NaCuH2S2 [Pccm] was studied in HSE06 hybrid DFT, where its calculated smallest direct gap equals 2.984 eV.

Within PET-OMat-S (machine-learned potential), RuCu [P-6m2] is found to have a V/N of 13.1 Å³/atom.